First-principles data

Compound	Case	Theory	Remark	Result
a-In-Ga-O (In:Ga = 3:1) containing an O_i defect	where the defect of charge 0 is a peroxide species, first O coordinated to Ga at 2.07 Å and In at 2.25 and 2.61 Å, second to In at 2.05 and 2.19 Å	HSE06 (relaxed in HSE06)	a learned potential made the glass; not checked against measurements, and a related check on crystals missed; one site in one model; includes a lasting rearrangement of the glass; a lower form of another sort isn't counted	E_CBM - E(-1/-2) 0.83 eV; E(-1/-2) - E_VBM 1.50 eV
O interstitial in 2:1:3 (In:Ga:Zn) amorphous In-Ga-Zn oxide	at a site where it rests at charge 0 as a peroxide ion, with O bonded to Zn at 1.95 Å, Zn at 2.13 Å, In at 2.24 Å, and O bonded to Zn at 2.02 Å, Ga at 2.16 Å, Zn at 2.47 Å	HISS	a learned potential made the glass; not checked against measurements, and a related check on crystals missed; a single hole may be bound too weakly; one site in one model; a lower form of another sort isn't counted	E_CBM - E(0/-1) 0.42 eV; E_CBM - E(-1/-2) 2.04 eV; E(-1/-2) - E_VBM 1.08 eV
O-site Cl dopant in low-density a-InGaZnO4 (4.75 g/cc)	O site originally coordinated by Zn (2.06 Å) and two In (2.07 and 2.09 Å)	DD-PBE0	a learned potential made the glass; not checked against measurements; one site in one model; one of its charges may have a lower form; the ion has left its site, so it's more like an interstitial near a neutral vacancy; includes a lasting rearrangement of the glass	E_CBM - E(+1/-1) 0.69 eV
oxygen vacancy in amorphous mixed Sn–Zn oxide, metal ratio Sn:Zn = 1:2	O site with 2 Sn + 1 Zn neighbours, averaged over 7 sites	HSE	a learned potential made the glass; not checked against measurements; the RPA puts such levels lower in energy; some of its traps are shallow in r2SCAN, and may ionise in a larger cell	E_CBM - E(+2/0) -0.09 eV; thermodynamic transition level ε(+2/0) measured downwards from the CBM, after any downhill hop in each charge state -0.08 eV
single Zn-for-B substitution adjacent to adsorbed atomic hydrogen in a monolayer of hexagonal BN in vacuum	-	rev-vdW-DF2	the conduction band edge is a weakly bound state; such values missed their lab check	E_CBM - E(0/-1) 1.02 eV; E_CBM - E(-1/-2) -0.82 eV